DFT results

AuSr2 (Fm-3m), on the lattice of Sr2Ir
functional: MS2
calculated band gap: 0.00 eV

NbHfN2 (P-3m1)
functional: SevenNet-0 (machine-learned potential)
lowest zone-centre optic mode frequency (negative when imaginary): 83.68 cm^-1